Simulation summary

We ran HLE17 on neutral O at an interstitial site (O_i) in Ge3Sb2Se3Te3 [P1, No. 1] (simulation box of 33 atoms) and found that its density of electronic states g(E) within roughly 0.4 eV on either side of the Fermi level is 0.310 states/eV per atom. When Ti4Co4Cu4Ga2AlIn [I-42m, No. 121] is calculated with PBEsol, the density of electronic states g(E) within roughly 0.4 eV on either side of the Fermi level is 0.776 states/eV per atom and the excess enthalpy over a mechanical mixture of P-4m2 Ti2Co2Cu2GaAl and P-4m2 Ti2Co2Cu2GaIn is -2.742 meV per atom. We ran HSE06 on Sn3Ge3Si [Cm, No. 8] and found that its density of electronic states g(E) within roughly 0.4 eV on either side of the Fermi level is 0.029 states/eV per atom. When substitutional Sb on the Bi site (Sb_Bi) (site 1 of 2) in La8SnBi4Te3 [R-3m, No. 166] (site fraction 1/8) is calculated with vdW-DF3-opt1, the density of electronic states g(E) within roughly 0.4 eV on either side of the Fermi level is 0.396 states/eV per atom. When ZrTi5C6 [C2/m, No. 12] is calculated with HSE06, the density of electronic states g(E) within roughly 0.4 eV on either side of the Fermi level is 0.104 states/eV per atom. We ran r2SCAN on a neutral Hf-on-Ir antisite in HfFeIr2Co2Ga2 [P-4m2] (32-atom cell) and found that its density of electronic states g(E) within roughly 0.4 eV on either side of the Fermi level is 0.445 states/eV per atom, its spin polarization near the Fermi level is -6.51 %, its total magnetization of the cell is 21.11 μB and its maximum local spin moment is 3.016 μB. We ran HSEsol on a neutral La-on-Ga antisite (next to 7 Ga, 1 La and 6 Zn) in LaZn5Ga7 [C2] (26-atom cell) and found that its density of electronic states g(E) within roughly 0.4 eV on either side of the Fermi level is 0.326 states/eV per atom. We ran r2SCAN on substitutional Cr on the Ti site (Cr_Ti) in Ag2CuTiS4 [I-42m, No. 121] (site fraction 1/4) and found that its density of electronic states g(E) within roughly 0.4 eV on either side of the Fermi level is 0.463 states/eV per atom. We ran HSEsol on substitutional In on the Ge site (In_Ge) in Ti4Co7Ge6 [Im-3m, No. 229] (site fraction 1/12) and found that its density of electronic states g(E) within roughly 0.4 eV on either side of the Fermi level is 0.560 states/eV per atom. When AuInSTe [Cm, No. 8] is calculated with PBEsol, the density of electronic states g(E) within roughly 0.4 eV on either side of the Fermi level is 0.347 states/eV per atom, the Hill shear modulus is 7.93 GPa, the E_VRH is 22.70 GPa, the isotropic Poisson ratio (VRH) is 0.431, the polycrystalline longitudinal elastic wave velocity vl is 3.099 km s⁻¹ and the polycrystalline shear wave velocity is 1.075 km s⁻¹. We ran PBEsol on a neutral Mo monovacancy (V_Mo) in Nb4MoCN4 [P3m1, No. 156] (simulation box of 40 atoms) and found that its density of electronic states g(E) within roughly 0.4 eV on either side of the Fermi level is 0.301 states/eV per atom. We ran r2SCAN on Sr2CaMgCu4P4 [C2/m, No. 12] and found that its density of electronic states g(E) within roughly 0.4 eV on either side of the Fermi level is 0.103 states/eV per atom and its excess enthalpy over a mechanical mixture of P-3m1 SrCaCu2P2 and P-3m1 SrMgCu2P2 is 17.71 meV per atom.